- H₃O⁺-mediated Mo–O bond hydrolysis in MoO₂(OH)–OMoO₂OH (MoO₃ cluster model) in aqueous solution, with 6 extra water molecules treated explicitly, 1 mol L⁻¹ etchant, via hydrolysis: ωB97M-V/SMD//B3LYP-D4 (remark: this method missed its lab check; includes the metal's uptake of water; the metal may hold too few waters; forms with a further bridge, which can be much lower, were left out) Gibbs free energy of the reactant complex relative to the separated reactants at 25 °C -10.0 kJ mol⁻¹, free energy barrier to Mo–O bond breaking measured from the isolated reactants at 25 °C 28.3 kJ mol⁻¹, ΔGPC relative to isolated reactants (T = 25 °C) 16.5 kJ mol⁻¹
- aqueous reaction Si(NHSiH₃)₂(NH₂)-NHSiH₃ + H₃PO₄ + H₃O⁺ (Si–N cleavage, silicon nitride cluster model), 3 additional explicit water molecules, 1 M preassociated etchant, associative pathway: PBE0-D3(BJ)/SMD//B3LYP-D4 (remark: this method missed its lab check) ΔGPC relative to isolated reactants (T = 25 °C) -81.4 kJ mol⁻¹
- α-cristobalite SiO2(101) with 4.9 single silanols per nm², reaction O-SiH2(NEt2)* + N2H4 → O-SiH2(NHNH2)* + HNEt2 (co-reactant's ligand exchange; following O-H* + SiH2(NEt2)2 → O-SiH2(NEt2)* + HNEt2; the grafted Si is bonded to one O of the surface), 1.63 nm² cell: HSE06-D3(BJ)//r2SCAN+rVV10 with a CCSD(T) cluster correction (remark: not checked against measurements) energy of adsorption of the unreacted species (exothermic taken as negative) -0.88 eV, reaction energy with reactants and products at infinite separation 0.14 eV
- vacuum-separated HfO₂ (110) slab containing 12 cation planes and constructed from the tetragonal structure (space group P42/nmc), pristine surface, indexed using lattice parameters 3.6, 3.6 and 5.2 Å: r2SCAN+rVV10 (remark: this method missed its lab check; it may have no barrier to the lower form; only metastable) cation interlayer relaxation Δd_1,2 vs. bulk (counted from the surface inward, top and bottom averaged) 5.1 %, cation interlayer relaxation Δd_2,3 vs. bulk (counted from the surface inward, top and bottom averaged) 4.7 %, cation interlayer relaxation Δd_3,4 vs. bulk (counted from the surface inward, top and bottom averaged) 2.0 %, cation interlayer relaxation Δd_4,5 vs. bulk (counted from the surface inward, top and bottom averaged) 1.2 %, cation interlayer relaxation Δd_5,6 vs. bulk (counted from the surface inward, top and bottom averaged) 0.3 %, cation interlayer relaxation Δd_6,7 vs. bulk (counted from the surface inward, top and bottom averaged) 0.2 %
- Hf at one Si site 0.3 Å deep in the Si-terminated C49-TiSi₂(021) slab, axes labelled so that a < c < b: rev-vdW-DF2 (remark: the real surface would probably be partly covered by its own adatoms) h_Hf above the clean-surface top atomic plane 0.05 Å, off-centre displacement of the hafnium atom 0.49 Å, shortest d(Hf–Si) 2.68 Å, shortest d(Hf–Ti) 2.73 Å, q_Bader(Hf) 0.83 e, maximum displacement of the host atoms 0.25 Å
- C (Fd3̄m), sulfur-sulfur pair (SC–SC), charge 0, atom: C with 4 C at 1.54 to 1.59 Å, 2.5 Å from the defect: HSE06 ΔSCF on r2SCAN geometries (remark: such values missed their lab check; one k-point can split like atoms by about 0.3 eV) C 1s core-level binding energy shift from the defect-free crystal 0.12 eV
- a-HfAl₂O₅, one Ar atom: r2SCAN+rVV10 (remark: not checked against measurements; a learned potential made the glass; in some cells counted from a lower form of the glass, or the top is approximate, as no saddle converged, or one of the path's saddles is unconfirmed, so the barrier may be too low, or a lower path may be missing) migration barrier from the lowest-energy site to the highest saddle point on the most favorable path through the glass, median across 5 simulation cells 3.79 eV, E_diff incl. ZPE (top of easiest path through the glass vs. lowest site, median of 5 cells) 3.79 eV
- rutile GeO₂, potassium incorporated on the germanium sublattice (KGe): HSE (remark: a further charge may be stable) highest stable defect charge state 2 e, lowest stable net charge -3 e
- free-standing (011̄1) film of 6 cation layers cut from hexagonal (P-3m1) La₂O₃, 2 oxygen atoms added as peroxide on each side per 55 Å² cell, 2×1 in-plane supercell, Miller indices from a 3.9×3.9×6.1 Å cell: r2SCAN+rVV10 (remark: not checked against measurements) surface formation energy (mean of both faces, relative to the crystal and free O2 at 0 K) 0.7 J/m^2, excess energy over bulk hexagonal (P-3m1) and gas-phase O₂ at 0 K 193.5 meV per cation, E_ads per O bound as peroxide (vs. bare film + O₂, negative if favorable) -0.431 eV, magnitude of the vacuum-level step across the film 0.00 eV, shift in bulk-based ionization potential from the bare-slab value (averaged over both surfaces) 0.93 eV
- NbAl3 (I4/mmm), Ag on Al's site, the lowest of the inequivalent sites: r²SCAN (remark: not checked against measurements) solution energy of Ag relative to bulk Ag and bulk Al 1.21 eV
- monoclinic Ga₂O₃, magnesium-chlorine pair (MgGa–ClO), charge +1, spin 1/2, on the O site with 3 Ga at a mean 1.91 Å and the Ga site with 6 O at a mean 2.00 Å, about C1 symmetry, nucleus: O with 3 Ga at 1.85 to 1.93 Å, 2.74 Å from the atom with the most spin: r2SCAN on HSE06 geometries (remark: in a test radical the isotropic part was over 25% off the all-electron value) isotropic hyperfine parameter a for ¹⁷O -6.67 MHz, ¹⁷O anisotropic hfi parameter (A∥ − a)/2 -8.58 MHz
- Co diffusion along the Σ5 (310)[001] symmetric tilt grain boundary in fcc Rh: RPBE (remark: the same calculation in r2SCAN missed its lab check) E_seg relative to the most stable bulk Rh site (negative = bound) -0.13 eV
- amorphous Ga-Zn oxide (Ga:Zn = 1:5), O atom (bonded to 4 Zn; 2.98 Å from the defect) at interstitial H (charge -1; as H on metal; nearest metals Zn at 1.6 Å, Zn at 1.7 Å, Zn at 3.1 Å, Zn at 3.5 Å and Ga at 3.5 Å): HSE06 on r2SCAN geometries (remark: such values missed their lab check; a learned potential made the glass; usually not the lowest form at this charge; includes a lasting rearrangement of the glass) ¹⁷O C_Q -2.20 MHz
- amorphous oxide with a metal composition of In:Ga:Zn = 1:4:1, O atom (bonded to 2 Ga and 1 Zn; 3.23 Å from the defect) at an O vacancy (charge +2; the missing O was bonded to 2 Ga and 1 Zn; nearest metals Ga at 2.3 Å, Zn at 2.4 Å, Ga at 2.6 Å, Ga at 3.5 Å and Ga at 3.6 Å): LAK on r2SCAN geometries (remark: such values missed their lab check; a learned potential made the glass) ¹⁷O C_Q 5.48 MHz
- NH-decorated S vacancy near the interface of amorphous SiO₂ on a MoS₂ monolayer, at a depth of 1.5 Å in single-layer MoS₂ from interface 1: HISS (remark: one site in one model; a nearby site is lower; a lower state of another sort isn't counted; includes a wider rearrangement of the stack; not checked against measurements) binding energy (positive if bound) relative to a free NH radical (Fermi level at the CBM of monolayer MoS2) 5.18 eV
- clean Mo(110) surface, band of the symmetric Mo-Si stretch of SiH bonded to three Mo (one mode per cell) at the reacting site after the step SiH4 → SiH3* + H*, cell covering 1.1 square nanometres: r2SCAN+rVV10 (remark: such values missed their lab check in r2SCAN+rVV10; the product may have lower forms) harmonic normal-mode frequency 371 1/cm, harmonic vibrational frequency upon H-to-D isotopic substitution 356 1/cm
- interstitial H in amorphous In-Sc-O with an In/Sc atomic ratio of 5/1, mean value over the sites: r²SCAN (remark: a learned potential made the glass; not checked against measurements; the RPA puts such levels lower in energy; some of its traps are shallow in r2SCAN, and may ionise in a larger cell) E_CBM - E(+1/-1) -0.91 eV, CTL (+1/-1) depth from the CBM, including any downhill hop at each charge -0.92 eV
- an O vacancy in amorphous In-Hf oxide (In:Hf = 5:1), mean over sites, Fermi level at the conduction band minimum, against ½O2: HSE06 (relaxed in HSE06) (remark: a learned potential made the glass; not checked against measurements; some of its traps are shallow in r2SCAN, and may ionise in a larger cell) formation energy in charge state 0 3.42 eV
- amorphous Al₂O₃ surface with OH at an areal density of 7.2 nm⁻², W atom (bonded to 4 N, and to O of the surface) of intact adsorbed W(NtBu)2(NMe2)2, adsorbate coverage of 0.45 per nm²: HSE06 ΔSCF on r2SCAN+rVV10 geometries (remark: its lab check passed, but had no case like this; one small patch, and a learned potential made the glass; the surface is metastable, as it has a lower form; its calibration, in a metal, may not carry over; at best metastable, as a reacted form is lower; less sure for a transition metal in a compound) EB(W 4f7/2) (adsorbate-free surface E_vac = 0, calibrated to one experimental line) 38.81 eV
- a parallel bilayer of CdI2-type ZnCl2 sliding from AbC AbC to AbC BcA stacking, sites lettered from the bottom, anions in capitals: rev-vdW-DF2 (remark: not checked against measurements) lattice constant set equal to that of the freestanding monolayer 3.549 Å, maximum lateral shear stress between the layers, starting from AbC AbC stacking 218 MPa
- polar Pca2_1 Hf₀.₅Zr₀.₅O₂(001) slab between the N faces of two TiN(111) electrodes shorted together, 8 cation planes thick, ordered alloy, rock-salt TiN strained to fit the film, abrupt single-domain model, polarization counted from cubic fluorite, with 1/2 O removed for each outermost cation at its top interface, polarized toward the top interface, at the interface that the polarization points away from: r2SCAN+rVV10 (remark: not checked against measurements; an electrode reconstructed) N_contacts/A for O(film)–Ti(electrode) 8.8 per nm², smallest interatomic separation between film-side O and electrode-side Ti 1.96 Å, average O(film)–Ti(electrode) bond length 2.09 Å, N_contacts/A for Hf(film)–Ti(electrode) 5.0 per nm², smallest interatomic separation between film-side Hf and electrode-side Ti 3.12 Å, average Hf(film)–Ti(electrode) bond length 3.51 Å
- ordered Hf₀.₅Zr₀.₅O₂ (Pc), hydrogen-lanthanum pair (Hᵢ–La_Zr), polar orthorhombic phase, Hf and Zr in alternate (001) planes, charge +1, spin 1/2, about C1 symmetry, nucleus: O with 1 Zr at 2.13 Å, 2 Hf at 2.15 to 2.24 Å and 1 La at 2.46 Å, 4.68 Å from the atom with the most spin: PBEsol on HSE06 geometries (remark: a lower, rearranged state exists) isotropic hyperfine parameter a for ¹⁷O -2.54 MHz, ¹⁷O anisotropic hfi parameter (A∥ − a)/2 -4.71 MHz, ¹⁷O nuclear quadrupole coupling e²Qq/h -1.53 MHz, Voronoi spin population of the atom 0.029 electrons
- interstitial hydrogen near the interfaces of SiO₂ on the polar basal faces of 4H-SiC, 4.1 Å into the amorphous SiO2 from interface 2, the C face, (000-1), of 4H-SiC against SiO2, bonded to 1 O at charge +1, bonded to 1 Si at charge -1, Fermi level at the VBM of 4H-SiC, against H2 molecules: HISS (remark: one site in one model; its depth differs with its charge; not checked against measurements) defect formation energy in charge state +1 -1.78 eV
- SiH3(NMe2) adsorbed on fluorinated monoclinic ZrO2(001), with 7.5 bridging F per nm², non-dissociative adsorption, θ = 0.93 nm⁻²: r2SCAN+rVV10 net Bader charge of the adsorbate 0.12 e, E_vac(after adsorption) − E_vac(before adsorption) -0.58 eV